Computed values

Within DFT (PBEsol), wurtzite GaN with La on 16.7% of the cation sites ((0001) film at +1% biaxial strain, one quasi-random Ga40La8N48 cell) (remark: not checked against measurements) is found to have an ε_11^S (static, ⊥ c) of 13.73 and a low-frequency dielectric constant for E ∥ c, clamped cell of 15.62.

Within r²SCAN on HSE06 geometries, P incorporated on the O sublattice in MgO (Fm-3m, No. 225) (+1 charge state, S = 1, nearly D3d) is found to have a net spin magnetization summed over all Mg sites of 0.23 electrons, a net spin magnetization summed over all O sites of 0.64 electrons and a net spin magnetization summed over all P sites of 1.13 electrons.

the Ruddlesden-Popper phase Ba3Ti2O7 ((001) film at 0% biaxial strain, space group Fmm2, the ideal Ruddlesden-Popper cell's axes a ≤ b) was studied in PBEsol on r²SCAN+rVV10 geometries (remark: not checked against measurements), where its average Born effective charge of O along the a axis equals -2.96 e, its bb component of the Born effective charge tensor averaged over O sites equals -2.96 e and its mean Z*_cc(O) equals -2.81 e.

Within DFT (r2SCAN), Ni on C's site in C (Fd-3m) (net spin 1 μB at charge +1 and 2 μB at charge 0) (remark: the spin is unsure; such values missed their lab check) is found to have an emission linewidth at 0 K for hole capture by the 0 charge state of 0.22 eV.

the gas-phase ion-pair formation e⁻ + Te(OH)(OEt) → Te(OH)⁻ + OEt⁺ (rearranged) + e⁻ was studied in PBE0-D3(BJ)//ωB97X-D3(BJ) (remark: not checked against measurements), where its thermodynamic energy threshold E_thr at 0 K equals 6.86 eV.

An In atom (bonded to 5 O; 2.87 Å from the defect) at an O vacancy (charge +2; the missing O was bonded to 3 In and 1 Zn; nearest metals Zn at 2.1 Å, In at 2.2 Å, In at 2.8 Å, In at 2.9 Å and Ga at 3.1 Å) in amorphous indium gallium zinc oxide with an atomic ratio of In:Ga:Zn = 2:1:1 was studied in LAK on r²SCAN geometries (remark: such values missed their lab check, which had only other elements; a learned potential made the glass; includes a lasting rearrangement of the glass), where its nuclear quadrupole interaction constant C_Q(¹¹⁵In) equals 341 MHz.

the aqueous half-reaction [VOF4(H2O)]⁻ + e⁻ ⇌ [VOF4]²⁻ + H2O was studied in LC-ωPBE-D3(BJ)/SMD//B3LYP-D4 with no outer waters and a literature proton hydration energy (remark: the same calculation in ωB97M-V/SMD missed its lab check; the method's mean absolute error on like measurements is 0.44 V), where its standard potential E° vs. SHE equals 0.69 V.

Within PBE0-D3(BJ)/SMD//B3LYP-D4 with no outer waters, the aqueous conversion of [WO2Cl(OH)2(H2O)]⁻ (distorted octahedral, singlet) to [WO3Cl]⁻ (tetrahedral, singlet) (equation balanced using liquid H2O) (remark: not checked against measurements) is found to have a standard Gibbs free energy change at 25 °C of -0.4 kJ/mol.

Within RPBE-D3//r²SCAN+rVV10, F adatom on clean α-Al2O3(1-102) (at an adsorbate coverage of 0.82 per square nanometre) (remark: not checked against measurements; the gap nearly closes, so it's sensitive to the cell and method) is found to have an adsorption energy, defined as E(adsorbate/surface) − E(surface) − E(free adsorbate) of -2.99 eV and an adsorption energy per half F2 molecule consumed, free F2 as reference of -2.01 eV.

The reaction Al-O + H2O → Al-OH + H-O of one molecule with one Al-O bond in Al2SiO5 (amorphous) (attack on the Al of an AlO5 unit at one 1.92 Å bond chosen for a low saddle point, leaving O shared by 3 Al at 124° and 127° to that bond) was studied in rev-vdW-DF2 on r²SCAN+rVV10 geometries (remark: the same calculation in r2SCAN+rVV10 missed its lab check on reaction energies; a learned potential made the glass; other bonds change too; the search is unsure in glasses with a metal), where its ΔE_rxn (vs. free molecule + empty glass, negative = favourable) equals -1.21 eV.

Ta (Im-3m, No. 229) (shear plane (112), shear direction [-1-11], isotropic tension held at 2 GPa, remaining stresses relaxed, with the hydrostatically expanded crystal as the stress and strain reference) was studied in DFT (PBEsol) (remark: past the first instability in r2SCAN), where its Cauchy shear stress at 17.5% shear strain equals 6.63 GPa, its Cauchy shear stress at 19.6% shear strain equals 6.73 GPa, its Cauchy shear stress at 21% shear strain equals 6.70 GPa, its Cauchy shear stress at 22.8% shear strain equals 6.50 GPa and its Cauchy shear stress at 24.5% shear strain equals 6.01 GPa.

Within r²SCAN with HSE06 band edges, Mg incorporated on the Zr sublattice in ZrHfO4 (P21, No. 4) (atomically ordered alloy, each species in equilibrium with its pure elemental phase) (remark: not checked against measurements) is found to have a formation energy ΔE_f with the Fermi level at the center of the bandgap of 4.07 eV and a lowest-formation-energy charge state at midgap of -2 e.

An O atom (bonded to 1 Ga and 2 Zn; 3.83 Å from the defect) at an O vacancy (charge +2; the missing O was bonded to 1 In, 1 Ga and 2 Zn; nearest metals Zn at 2.4 Å, Zn at 2.4 Å, Ga at 2.6 Å, Zn at 3.3 Å and Ga at 3.4 Å) in amorphous indium gallium zinc oxide with an atomic ratio of In:Ga:Zn = 1:1:2 was studied in HSE06 on r²SCAN geometries (remark: such values missed their lab check; a learned potential made the glass; includes a lasting rearrangement of the glass), where its electric quadrupole coupling constant C_Q of the O-17 nucleus equals 5.13 MHz.

A Zn atom (neighbours O at 1.91, 1.93, 2.09, 2.14 and 2.35 Å; nearest metal In at 2.96 Å; 2.59 Å from the defect) at interstitial H (charge +1; as a hydroxyl; nearest metals Zn at 2.4 Å, Zn at 2.5 Å, Zn at 2.6 Å, In at 2.7 Å and Zn at 2.9 Å) in a-InGaZnO4 was studied in DFT (r2SCAN) (remark: not checked against measurements; a learned potential made the glass; includes a lasting rearrangement of the glass; without the cell's charged background, about 0.2 eV higher per unit of positive charge; with the core hole its sign may differ), where its Zn 1s binding energy shift in the initial-state approximation, relative to the Zn mean in the pristine film equals -0.31 eV and its initial-state Zn 1s core-level shift (CLS) from the same atom's binding energy in the pristine structure equals -0.33 eV.

Al(i) diffusion in wurtzite GaN (P63mc, No. 186) (path: the lowest for long-range travel within one plane, charge +3) was studied in hybrid DFT (HSE06) (remark: not checked against measurements), where its E_m equals 1.31 eV, its migration volume (positive if pressure raises the barrier) equals 6.7 Å^3, its slope of migration energy vs. tensile biaxial strain in the (001) plane equals -40 meV/%, its min. dE_m/dε over orientations (uniaxial stress ∥ [100], tensile ε > 0) equals -29 meV/% and its (∂E_m/∂ε)_max over orientations, uniaxial stress along [100], tension positive equals 18 meV/%.

Within DFT (r2SCAN), an O interstitial in TiSi2 (Fddd, No. 70) (H2O/H2 atmosphere at 1 bar per gas, in the absence of compound formation) (remark: not checked against measurements) is found to have a log₁₀ solubility of O (O/host atomic ratio) at 100 °C of -19.0, a log₁₀ solubility of O (O/host atomic ratio) at 400 °C of -11.4 and a log₁₀ solubility of O (O/host atomic ratio) at 800 °C of -7.7.